Computed values

Formula & Symmetry & Case & Theory & Remark & Result \\
\hline
short-circuited Ag(001)/PbZr$_{0.5}$Ti$_{0.5}$O$_3$(001)/Ag(001) capacitor with a tetragonal P4mm film & - & 16 cation planes thick, ending in (Zr,Ti)O2 below and PbO above, ordered alloy, fcc Ag strained to fit the film, single domain, polarized away from the top interface, at the interface that the polarization points toward & r2SCAN+rVV10 & not checked against measurements; an interface reacted & interfacial separation (outermost film cations to first electrode plane) 2.41 Å; rumpling of the electrode's first atomic plane 0.00 Å; σ$_{Bader}$ (electrode half next to the interface) -1.52 e/nm²; average Bader charge of the film's outermost O atoms -1.26 e; greatest out-of-plane protrusion of the film's O atoms past its interfacial cation layer -0.36 Å \\
hydroxylated m-HfO$_2$($\bar{1}$11) surface with terminal OH, bridging OH and H$_2$O coverages of 2.3, 2.3 and 2.3 nm⁻² & - & F atom (bonded to Hf of the surface) of reacted NF3 (split into FNO (with O from the slab, with no bond to the surface) and 2 × F (on Hf)), adsorption density 0.76 nm⁻² & r2SCAN ΔSCF on r2SCAN+rVV10 geometries & its lab check passed, but had no case like this; other products may be lower & F 1s binding energy (referenced to the vacuum level of the adsorbate-free surface, calibrated to one measured line) 688.56 eV \\
4H-SiC(0001), with one OH on each top Si atom & - & ordered monolayer of the aminosilane C16H37NSi (O-H* + R-SiMe2(NMe2) → O-SiMe2R* + HNMe2, R = dodecyl) & optB88-vdW on rev-vdW-DF2 geometries & this kind of calculation missed its lab check; on the hexagonally stacked one of this polytype's two terraces; at one density or more, the reference surface relaxed to a lower form & SAM packing density with the lowest energy per adsorbate (2.04 vs 2.44 vs 3.05) 2.04 molecules/nm² \\
amorphous In-Ga-Zn oxide (In:Ga:Zn = 1:4:1) & - & O atom (bonded to 1 In, 2 Ga and 1 Zn; 3.37 Å from the defect) at interstitial H (charge -1; as a hydroxyl; nearest metals Ga at 2.4 Å, In at 2.7 Å, Ga at 3.0 Å, Ga at 3.3 Å and Ga at 3.4 Å) & r2SCAN & not checked against measurements; a learned potential made the glass; metals trap two of the electrons, and in HSE06 such forms are almost never as stable as charge +1; includes a lasting rearrangement of the glass; without the cell's charged background, about 0.2 eV higher per unit of positive charge; with the core hole its sign may differ & initial-state contribution to the O 1s binding energy shift from the average over O atoms in the defect-free film 0.05 eV; ΔE$_B$(O 1s, initial state) with respect to the same site in the defect-free cell 0.09 eV \\
amorphous In-Zn oxide (In:Zn = 2:1) & - & O atom (bonded to 4 In; 2.80 Å from the defect) at an O vacancy with one H 2.7 Å away (charge -1; as H on metal; the missing O was bonded to 3 In and 1 Zn; the metals nearest to the vacant site are In at 1.5 Å, In at 2.1 Å, Zn at 2.2 Å, In at 2.4 Å and In at 3.7 Å) & r2SCAN & such values missed their lab check; a learned potential made the glass; it may ionize in a larger cell; metals trap two of the electrons, and in HSE06 such forms are almost never as stable as charge +1 & ¹⁷O quadrupolar coupling constant C_Q 2.86 MHz; asymmetry η$_Q$ of the quadrupole coupling tensor 0.57 \\
alpha-cristobalite SiO$_2$ (101) surface carrying 4.9 × 10¹⁴ single silanols/cm² & - & band of the bend of OH bonded to Si (mixed with the Si-O stretch of OH bonded to Si; motion of the slab's own bonds; 5 modes per cell) at the reacting site after the step O-SiMe3* + BCl3 → O-BCl2* + SiMe3Cl (earlier: SiMe3(NMe2) binds at O-H and loses NMe2 as HNMe2), slab model with a cell area of 1.6 nm² & PBEsol & not checked against measurements; the product may have lower forms; rough, from few k-points & in-plane IR intensity per cell (x + y) 1100 km/mol \\
TiAl3 & I4/mmm & Br trapped at a vacancy of Al, the lowest of the inequivalent Al sites, Br next to 4 Ti and 8 Al, including the vacancy's formation, Br taken from HBr with release of H2, removed Al referred to the pure element & RPBE on rescaled r2SCAN geometries & not checked against measurements & solution energy without ZPE correction 2.66 eV; solution energy including r2SCAN zero-point energy 2.66 eV \\
hafnon (hafnium orthosilicate) & - & La–vacancy complex ($\mathrm{La_{Hf}}$–$\mathrm{v_{O}}$), charge -2, spin 1/2, about Cs symmetry, nucleus: O with 1 Si at 1.60 Å, 1 Hf at 2.06 Å and 1 La at 2.62 Å, 4.63 Å from the atom with the most spin & r2SCAN on HSE06 geometries & - & ¹⁷O quadrupole coupling constant -3.37 MHz; Voronoi spin population of the atom 0.006 electrons \\
initially bare cubic TaN(100), then modified (N replaced by 3 Cl: 5.2 per nm²) & - & recoil ejection of Cl from the surface, 0.77 nm² slab at 0 K, outermost Cl launched along the outward normal, 4 bonds to substrate Ta & r2SCAN+rVV10 on r2SCAN geometries & not checked against measurements & unrelaxed removal energy of neutral Cl (all atoms fixed) 4.95 eV \\
α-aluminium oxide & - & Ga–Zr complex ($\mathrm{Ga_{Al}}$–$\mathrm{Zr_{Al}}$), charge 0, spin 1/2, about C1 symmetry, nucleus: Al with 6 O at 1.82 to 1.98 Å, 3.64 Å from the atom with the most spin & HSE06 & this charge is never the stable one; the isotropic part lacks core polarization & aluminum-27 A-tensor principal value closest to zero 15.0 MHz; intermediate-magnitude principal value of the ²⁷Al hyperfine tensor 15.2 MHz; largest-magnitude principal component of A(²⁷Al) 17.8 MHz \\
bare Rh(111) & - & reaction Ta(NMe2)5 → Ta(NMe2)4* + NMe2* (dissociative adsorption), 0.99 nm² cell & rev-vdW-DF2//r2SCAN+rVV10 & r2SCAN+rVV10 missed its lab check on barriers; crowded by its periodic images; its electronic state is in doubt; r2SCAN+rVV10's magnetism here may be an artefact & activation energy from the adsorbed state 0.08 eV; ΔE‡ measured from the infinitely separated reactants -1.59 eV; backward reaction barrier 0.03 eV; energetic span δE, max(E$_j$ − E$_i$) with state j after state i 0.08 eV \\
a-In–Ga–Zn–O with cation ratio In:Ga:Zn = 10:1:1 & - & In atom (bonded to 6 O; 2.90 Å from the defect) at interstitial H (charge +1; as a hydroxyl; nearest metals Ga at 2.4 Å, In at 2.6 Å, In at 2.8 Å, In at 2.9 Å and Zn at 3.2 Å) & LAK on r2SCAN geometries & such values missed their lab check, which had only other elements; a learned potential made the glass; includes a lasting rearrangement of the glass & C_Q(¹¹⁵In) 190 MHz \\
amorphous HfF4 & - & ligand transfer F* + TiCl4 → Cl* + TiFCl3, which hands Cl to a top Hf atom (originally bonded to 6 F), 1.39 nm² cell & r2SCAN+rVV10 & this method missed its lab check on barriers; a higher saddle may lie on the way; a lower path may exist; one site of one small amorphous model & activation energy from the adsorbed state 0.16 eV; relative energy of the transition state, with the separated reactants as zero -0.76 eV; reverse activation energy from the adsorbed products 0.05 eV \\
amorphous In-Ga mixed oxide with a molar In-to-Ga ratio of 1:5 & - & O atom (bonded to 3 Ga; 2.73 Å from the defect) at an O vacancy (charge +2; the missing O was bonded to 3 Ga; nearest metals Ga at 2.2 Å, Ga at 2.3 Å, Ga at 2.3 Å, Ga at 3.4 Å and In at 3.4 Å) & r2SCAN & not checked against measurements; a learned potential made the glass; without the cell's charged background, about 0.2 eV higher per unit of positive charge; with the core hole its sign may differ & initial-state contribution to the O 1s binding energy shift from the average over O atoms in the defect-free film 0.74 eV; ΔE$_B$(O 1s, initial state) with respect to the same site in the defect-free cell 0.60 eV \\
hexagonal lanthanum(III) oxide & - & Ni atom occupying a La lattice site ($\mathrm{Ni_{La}}$), spin magnetic moments of 2 and 1 μB in charge states -1 and -2, respectively, metastable in charge state -2 & HSE06 & it has rearranged away from the named sites; such energies were too low in their lab check & vertical transition energy for radiative electron capture, initial charge state -1 0.06 eV; E$_{abs}$ for electron photoemission to the conduction band from q = -2 (vertical) 3.07 eV \\
amorphous In-Ga-Zn oxide (In:Ga:Zn = 5:1:6) & - & O atom (neighbours Zn at 1.98 Å (which has 5 O), Zn at 2.03 Å (4 O), In at 2.18 Å (6 O), In at 2.25 Å (6 O)), defect-free, quenched sample 7, 1 eV broadening, energy scale calibrated to ZnO's measured peak & LAK with a full core hole on r2SCAN geometries & such values missed their lab check; a learned potential made the glass & leading-edge position of the O K-edge XAS at σ$_{abs}$ = 0.25 Mb 531.70 eV; center of mass of the O K-edge XAS spectrum between 528 and 548 eV 538.56 eV; location of the 1st of 3 maxima in the O K-edge absorption cross-section 534.2 eV; E$_{peak}$ (O K-edge XAS, 2nd of 3 peaks) 538.4 eV; energy position of peak 3 of 3 in the O K-edge absorption spectrum 543.9 eV \\